Calculated properties

PBE+D3(BJ) run on BiSb3Te6 (space group Cm), sheet, 2 layers finished: electron affinity = 4.3 eV
PBE+D3(BJ)+SOC run on hexagonal InS (space group P6_3/mmc, No. 194), atomically thin sheet, 2-layer-thick film finished: electron affinity = 4.7 eV